LiPd2Tl (I4/mmm); DFT (r2SCAN); unsigned quadrupole coupling constant (QCC) of Pd: 102 MHz; highest-frequency Pd NQR line: 30.7 MHz; electric field gradient Vzz at Tl: -15.8 ×10²¹ V/m²; ηQ(Tl): 0.00
dirubidium manganese tetrachloride (I4/mmm); r²SCAN+U+rVV10; unsigned quadrupole coupling constant (QCC) of Mn: 10.0 MHz; highest-frequency Mn NQR line: 3.01 MHz
Mg3RuPd2In3 (P-62m); DFT (r2SCAN); unsigned quadrupole coupling constant (QCC) of Ru: 7.52 MHz; highest-frequency Ru NQR line: 2.26 MHz; electric field gradient Vzz at Pd: 0.64 ×10²¹ V/m²; ηQ(Pd): 0.00; unsigned quadrupole coupling constant (QCC) of Pd: 10.1 MHz; highest-frequency Pd NQR line: 3.04 MHz
Tutton salt Cs2Cr(SO4)2·6H2O; r²SCAN+U; unsigned quadrupole coupling constant (QCC) of Cr: 21.0 MHz; highest-frequency Cr NQR line: 10.6 MHz; electric field gradient Vzz at S: -0.86 ×10²¹ V/m²; ηQ(S): 0.88; unsigned quadrupole coupling constant (QCC) of S: 1.45 MHz; highest-frequency S NQR line: 0.813 MHz